According to r2SCAN+rVV10//rev-vdW-DF2, OH adsorbed on Si-terminated IrSi(011) (axes b < a < c) precovered with 5.1 OH per nm² (surface cell area 1.57 nm²) (remark: the same calculation in rev-vdW-DF2 missed its lab check on clean surfaces; the layer rearranges into a higher form than its reference, and a lower one may exist) has a formation energy referenced to gas-phase H2O and H2 of -0.13 eV and a shift in adsorption energy vs. the clean surface (positive if weaker) of 1.30 eV. At the r²SCAN level, layered hexagonal (held flat) AlN with Mg on 16.7% of the cation sites and Ti on 16.7% of the cation sites (clamped to the wurtzite phase's (0001) plane at 0% biaxial strain, one quasi-random Al32Mg8Ti8N48 cell) (remark: not checked against measurements) shows an energy above the wurtzite film of 261.7 meV per formula unit. According to rev-vdW-DF2, the reaction Al(N(CH3)2)(Cp)* → Al(N(CH3)2)* + (Cp)* on Al-terminated D023-ZrAl3(110) has a r(Al···C) of the scissile bond in the transition structure of 2.78 angstrom, a rigid-slab imaginary frequency at the first-order saddle point, given as a positive number of 58 cm-1, a net adsorbate charge at the transition state from Bader analysis of -1.18 e and a ZPE difference between transition state and initial state of -0.04 eV. According to transition-state theory on r2SCAN+rVV10, the reaction NMe2* → MeN=CH2* + H* (ligand's decomposition on a metal; following HNMe2 → NMe2* + H) on clean (0001) surface of Co (0.84 nm² surface cell) has a log₁₀ of the first-order rate constant for barrier crossing at 100 °C, in s⁻¹ of 5.6, a log₁₀ of the first-order rate constant for barrier crossing at 200 °C, in s⁻¹ of 7.2, a log₁₀ of the first-order rate constant for barrier crossing at 300 °C, in s⁻¹ of 8.2 and a log₁₀ of the first-order rate constant for barrier crossing at 400 °C, in s⁻¹ of 9.0. At the optB88-vdW//rev-vdW-DF2 level, cyclo[C(CH2CH3)(SiH3)CHCHCHCH]* → (EtCp)* + SiH3* on the Ni/Si-terminated NiSi(010) surface (axes b < a < c) (remark: the same calculation in rev-vdW-DF2 missed its lab check) shows a barrier height from the adsorbed reactant to the transition state of 1.31 eV and an ETS relative to the gas-phase reactant of -1.20 eV. At the HSE level, fluorine in an interstitial position next to zinc at the gallium position (F_i–Zn_Ga) in wurtzite GaN (P6_3mc) (most favourable atomic arrangement for each defect charge) (remark: not checked against measurements) shows a thermodynamic transition level ε(0/-1) relative to the valence band maximum at a hydrostatic volumetric strain of -1.5% of 1.337 eV, a thermodynamic transition level ε(0/-1) relative to the valence band maximum at a hydrostatic volumetric strain of +1.5% of 1.333 eV, a CTL (0/-1) referenced to the valence band edge, -2% in-plane biaxial strain on (001) of 1.083 eV, a defect level E(0/-1) − Ev in the most stable orientation, uniaxially stressed along [100] to -1% strain of 1.309 eV and a defect level E(0/-1) − Ev in the most stable orientation, uniaxially stressed along [100] to +1% strain of 1.385 eV. At the r²SCAN level, fluorine at the arsenic position (FAs) in zinc-blende GaAs (charge 0, C2v symmetry, atom: the defect's F, with 2 Ga as neighbours) shows an on-site force constant along the stiffest axis (all other atoms fixed) of 4.80 eV/Å², a second-largest eigenvalue of the single-atom Hessian (all other atoms frozen) of 2.56 eV/Å² and an on-site force constant along the softest direction (all other atoms fixed) of 1.45 eV/Å². At the HSE06 + transition-state theory with a kT/h prefactor level, Ge_2O≡Ge dangling bond near the Ge(001)/GeO2 interface (0.9 Å into the Ge from interface 1, total charge 0, reaction: Ge• + HF → Ge-F + H) (remark: one path at one site in one model; a route with other bond changes is lower; the path isn't fully converged; more than one step, with one saddle converged; not checked against measurements) shows a log10 of the ZPE-corrected forward rate constant in s⁻¹ at 125 °C of -6.9 and a log10 of the ZPE-corrected forward rate constant in s⁻¹ at 400 °C of 1.4. At the r2SCAN-D4/SMD//B3LYP-D4 level, aqueous-phase oxidation of the Si-Si bond of SiH3-SiH3 (Si cluster model) by HO2⁻ (1 M etchant, +6 explicit H2O, multi-step oxidation) (remark: this method missed its lab check) shows a ΔG of the reactant complex vs. separated reactants (25 °C) of 20.1 kJ mol⁻¹, a Gibbs free energy of the first transition state (Si-O bond formation) relative to the separated reactants at 25 °C of 35.6 kJ mol⁻¹, a ΔG (separated reactants → intermediate, bond uncleaved, T = 25 °C) of 26.4 kJ mol⁻¹, a relative Gibbs energy of TS2 at 25 °C (forming Si–O, breaking Si–Si and O–O, separated reactants = 0) of 26.9 kJ mol⁻¹ and a relative Gibbs energy of the post-reaction complex (25 °C, separated reactants as zero) of -489.3 kJ mol⁻¹. At the r2SCAN ΔSCF on r2SCAN+rVV10 geometries level, an O atom (in CO; bonded to C) of the adsorbed product of the step Ni(CO)4 → Ni(CO)3* + CO* on clean (111) surface of copper (areal coverage of 1.14 per square nanometer) (remark: its lab check passed, but had no case like this; the product may have lower forms) shows an EB(O 1s) (EF = 0, calibrated to one experimental line) of 531.32 eV. According to r2SCAN ΔSCF on r2SCAN+rVV10 geometries, an N atom (bonded to 2 C and Hf; one of 3 alike) of intact adsorbed Hf(NEtMe)4 on amorphous Al2O3 with 7.2 OH per nm² (coverage 0.45 per nm²) (remark: not checked against measurements; one small patch, and a learned potential made the glass; the surface is metastable, as it has a lower form; at best metastable, as a reacted form is lower) has a N 1s core-electron binding energy (CEBE) relative to that of N with 2 C and one Hf as bonded neighbors in the free TEMAH molecule of 0.14 eV, an initial-state N 1s binding energy shift with respect to N bound to 2 C and Hf in gaseous TEMAH of 0.72 eV and a ΔBE_final-state(N 1s) relative to N bonded to 2 C and Hf in TEMAHf(g) of -0.58 eV. At the PBEsol ΔSCF on r2SCAN+rVV10 geometries level, a Cl atom (in Cl3Si; bonded to Si; one of 3 alike) of the adsorbed product of the step SiCl4 → SiCl3* + Cl* on clean (111) surface of platinum (areal coverage of 0.94 per square nanometer) (remark: its lab check passed, but had no case like this; the program warned about the relaxation's electronic state; the product may have lower forms) shows an EB(Cl 2p3/2) (EF = 0, calibrated to one experimental line) of 198.67 eV. At the one-shot HSE06 on r2SCAN+rVV10 orbitals and geometries level, a substrate-free ZrO2 film with a thickness of 6 cation layers, cut parallel to the (010) plane of the polar Pca21 crystal (polar axis c, 2×1 cell, bare, doped with 2 N for O and 1 O vacancy per 54 Å² cell, dopants in the middle layers) (remark: not checked against measurements; includes a rearrangement of a face) shows a dissolution energy of N from NH3 with formation of H2O of 2.441 eV per N. At the r2SCAN+rVV10 level, Rh on In's site in In3AlAs4 (P-43m) (an ordered alloy) shows a closest rhodium–arsenic distance, charge state +2 of 2.38 angstrom, a Rh off-site displacement, q = +2 of 0.02 angstrom, a closest rhodium–arsenic distance, charge state +1 of 2.40 angstrom and a Rh off-site displacement, q = +1 of 0.04 angstrom. At the r²SCAN level, a free-standing 0.94 nm thick (112) film of Al3Hf (I4/mmm) (D022 structure, 4 atomic layers, 300 K, current along [11-1]) (remark: not checked against measurements) shows a ballistic electrical conductance per unit width with a rigid -0.2 eV shift of the Fermi level of 4.75 G₀/nm, a ballistic electrical conductance per unit width with a rigid -0.1 eV shift of the Fermi level of 6.00 G₀/nm, a ballistic electrical conductance per unit width with a rigid +0.1 eV shift of the Fermi level of 4.41 G₀/nm and a ballistic electrical conductance per unit width with a rigid +0.2 eV shift of the Fermi level of 4.11 G₀/nm. According to HSE, ruthenium at the titanium position (RuTi) in antiferrodistortive TiSrO3 (charge 0, spin 1, about C1 symmetry, nucleus: Ru with 6 O at 1.90 to 2.01 Å, part of the defect and with the most spin) (remark: not checked against measurements; some of the distortion may be the host's own) has a ¹⁰¹Ru quadrupole coupling constant CQ of 119 MHz and an EFG asymmetry parameter η of 0.03. At the r²SCAN level, phosphorus in an interstitial position (P_i) in ZrSi2 (Cmcm) (other low-lying configuration, P substitutes for a kicked-out Si, 3 Si and 4 Zr nearest neighbours, Si sublattice distorted, 0.36 Å off nearest ideal Si site) shows a P Bader charge of -1.32 e and a phosphorus atomic volume V from Bader partitioning of 19.1 Å³. At the HSE06 ΔSCF on r2SCAN geometries level, an O atom (neighbours Ga at 1.82 Å (which has 5 O), Zn at 1.94 Å (4 O), In at 2.10 Å (6 O)) in amorphous indium gallium zinc oxide with an atomic ratio of In:Ga:Zn = 5:1:6 (quenched, defect-free, sample ID 6) (remark: not checked against measurements; a learned potential made the glass) shows a core-electron binding energy shift ΔCEBE of O 1s from the O mean in the defect-free film of -0.01 eV. At the r2SCAN+rVV10 level, an N atom (bonded to H, C and Si; donating an H bond to O; one of 2 alike) of intact adsorbed SiH2(NHtBu)2 on (0001) face of ruthenium with 25% of its hcp hollows filled by oxygen in a 2×2 superstructure (areal coverage of 0.57 per square nanometer) (remark: at best metastable, as a reacted form is lower) shows a nitrogen–hydrogen bond length of 1.01 angstrom, a nitrogen–carbon bond length of 1.48 angstrom, a nitrogen–silicon bond length of 1.69 angstrom, a H···O distance of the donated hydrogen bond of 1.98 angstrom and a height above the topmost non-hydrogen atom of the adsorbate-free surface of 2.2 angstrom. According to rev-vdW-DF2//r2SCAN+rVV10, the reaction 1/2 S2(g) → S(surface) on bare Rh(100) following sulfur adsorption, 13.9 × 10¹⁴ cm⁻² S added (1.15 nm² surface cell) (remark: r2SCAN+rVV10 missed its lab check; a rebuilt layer, which a real surface needn't reach; r2SCAN+rVV10's magnetism here may be an artefact) has a mean differential reaction energy over the range from zero to this coverage of -2.26 eV and a mean reaction energy between 10.5 nm⁻² and this coverage of -1.11 eV. At the harmonic transition-state theory on rev-vdW-DF2 level, the reaction MoOBr2* → MoOBr* + Br* on Mo/Si-terminated tetragonal MoSi2(110) (remark: this method missed its lab check on barriers) shows a log10 of the forward rate constant in s⁻¹ at 200 °C of 5.3, a log10 of the forward rate constant in s⁻¹ at 300 °C of 6.7, a log10 of the forward rate constant in s⁻¹ at 400 °C of 7.7 and a log10 of the site-normalized backward rate constant in s⁻¹ at unit coverages, 300 °C of 7.4. At the PBEsol on HSE06 geometries level, Mg on Hf's site next to N on O's site in monoclinic HfO2 (P21/c) (charge 0, spin 1/2, on the O site with 3 Hf at a mean 2.08 Å, about C1 symmetry, nucleus: Mg with 6 O at 2.01 to 2.29 Å and 1 N at 2.37 Å, part of the defect, 2.37 Å from the atom with the most spin) shows a ²⁵Mg quadrupolar coupling constant CQ of 5.15 MHz and a net spin within the atom's Voronoi cell of 0.015 electrons. According to LDA, perovskite-phase CaTiO3 with 1 zinc substituted for titanium and 1 oxygen vacancy for every 8 formula units (most favorable arrangement found, cell and ions relaxed, space group P1, pseudo-cubic axes with a ≤ b ≤ c, monodomain fixed-strain response at 0 K) (remark: the same calculation in r2SCAN+rVV10 missed its lab check; the cell is polar, so this may be a frozen ferroelectric's response; r2SCAN+rVV10 overestimates undoped CaTiO3's permittivity) has a minimum principal static relative permittivity of 76.6, an intermediate principal static dielectric constant of 112 and a static dielectric constant κ along the highest-permittivity principal axis of 119. At the r2SCAN ΔSCF on HSE06 geometries level, a Si atom (bonded to 3 O at 1.66 to 1.69 Å and 1 Hf at 2.75 Å; 1.5 Å from the defect's centre; 0.9 Å into the amorphous SiO2 from the SiO2/HfO2 interface nearest the channel's upper face) at an O vacancy (charge 0; 0.5 Å into the amorphous SiO2 from the SiO2/HfO2 interface nearest the channel's upper face) in a stack of HfO2 on SiO2/Si(001) (remark: atoms' shifts narrowly missed their lab check; one small model of the interface; the frozen core made Si's shifts 12% too large in test molecules; includes this model's interface dipole) shows a Si 2p BE shift (zero at the mean line inside defect-free Si) of 1.67 eV. According to HSE06 ΔSCF on r2SCAN+rVV10 geometries, a surface Si atom (bonded to 3 Si, and to O of the adsorbate; level with the adsorbate-free surface's top heavy atom) beside reacted acetone (turned into C3H7O (with H from the slab, on Si)) on H-terminated Si(111) (one H per top-layer Si atom) (areal coverage of 0.87 per square nanometer) (remark: other products may be lower) has a binding energy Eb of the silicon 2p3/2 level with respect to the vacuum level of the surface without adsorbates (calibrated to one measured line) of 104.78 eV and a XPS chemical shift of Si 2p3/2 from the substrate component of 0.71 eV. At the LAK on r2SCAN geometries level, an O atom (bonded to 4 In at 2.18 to 2.38 Å) in amorphous InZnO_x (In/Zn = 5/1) (quenched, defect-free, sample ID 6) (remark: such values missed their lab check; a learned potential made the glass) shows a C_Q(¹⁷O) of -1.78 MHz. According to r2SCAN with a full core hole, an O atom (neighbours Ga at 1.93 Å (which has 4 O), In at 2.17 Å (5 O), In at 2.25 Å (5 O), In at 2.37 Å (6 O)) in amorphous InGaO_x (In/Ga = 1/2) (non-defective cell, melt-quench realization 4, spectrum broadened by 1 eV, photon energies calibrated using the experimental ZnO peak) (remark: such values missed their lab check; a learned potential made the glass) has an O K-edge absorption threshold (taken at a cross-section of 0.25 Mb) of 532.23 eV, a centroid energy of the O K-edge absorption spectrum between 528 and 548 eV of 538.10 eV, an O K-edge XANES peak energy (peak 1 of 3) of 533.5 eV, a hν at the 2nd of 3 O K-edge absorption maxima of 536.7 eV and a position of the 3rd of 3 oxygen K-edge X-ray absorption peaks of 538.3 eV. At the r2SCAN+rVV10//rev-vdW-DF2 level, the surface step AlH2* + CuCl* → AlH2Cl* + Cu* on the Al/Cu-terminated (101) surface of θ-CuAl2 (remark: the same calculation in rev-vdW-DF2 missed its lab check) shows a ΔE‡ from the separately adsorbed reactants of 0.22 eV. At the HSE06 on r2SCAN geometries level, an O atom (bonded to 1 Ga and 3 Zn; 2.96 Å from the defect) at an O vacancy with one H 4.0 Å away (charge -1; as H on metal; the missing O was bonded to 2 Ga and 2 Zn; the metals nearest to the vacant site are Ga at 1.3 Å, Zn at 1.8 Å, Zn at 2.1 Å, Zn at 3.2 Å and Zn at 3.4 Å) in amorphous Ga-Zn oxide (Ga:Zn = 1:1) (remark: such values missed their lab check; a learned potential made the glass; metals trap two of the electrons) shows a C_Q(¹⁷O) of 2.81 MHz. At the HSE level, magnesium at the germanium position (MgGe) in alpha-quartz GeO2 (most favourable atomic arrangement for each defect charge) (remark: the supercell may bias an open shell's anisotropy; not checked against measurements) shows a P_min (q = -1, EF at VBM), lowest principal value of the elastic dipole tensor Pij (P > 0 for expansion) of -1.0 eV, a second-largest principal value of the elastic dipole tensor Pij at q = -1 with the Fermi level at the valence band edge (positive sign for expansion) of 1.2 eV and a largest eigenvalue of the defect force-dipole tensor at charge -1, with the Fermi level at the valence band edge (positive when the defect expands the lattice) of 5.9 eV. According to r²SCAN, phosphorus at the oxygen position (PO) in rhombohedral YOF (R-3m) has a closest phosphorus–oxygen distance, charge state +7 of 1.53 angstrom, a P off-site displacement, q = +7 of 2.47 angstrom and a P off-site displacement, q = +5 of 2.39 angstrom. According to r²SCAN, Ru occupying Al sites at a symmetric tilt boundary in CsCl-type NiAl (Σ = 5, boundary plane (210), tilt axis [001]) (boundary loaded with 1.36 solute atoms per nm²) has a minimum Ru-Al distance of 2.60 angstrom, a minimum Ru-Ni distance of 2.60 angstrom, a ruthenium solute charge by Bader partitioning of -1.68 e and a solute-induced expansion normal to the boundary (relative to the clean boundary) of -0.01 angstrom.